First-principles data

[r2SCAN+rVV10] shorted MIM structure with ruthenium-terminated RuAl(001) plates and a (001)-oriented P4mm KNbO3 insulator, 16 cation planes thick, ending in NbO2 below and KO above, CsCl-type RuAl strained to fit the film, abrupt single-domain model, polarized away from the top interface, at the interface that the polarization points away from (remark: not checked against measurements; the electrode is strained by up to 5.8%): areal density of O(film)–Ru(electrode) contacts = 6.3 per nm², shortest O(film)–Ru(electrode) distance = 1.91 Å, ⟨d⟩ of O(film)–Ru(electrode) contacts = 1.91 Å, areal density of K(film)–Ru(electrode) contacts = 31.7 per nm², shortest K(film)–Ru(electrode) distance = 2.69 Å, ⟨d⟩ of K(film)–Ru(electrode) contacts = 3.42 Å